r2SCAN+D3(BJ) predicts that a sheet of α-AgF2 (space group Pbca) (1 layer) has a cleavage energy Ecl of 0.7 J m-2.
r2SCAN+D3(BJ) predicts that a 2D sheet of romarchite (SnO) (2 layers) has a cleavage energy Ecl of 0.5 J m-2.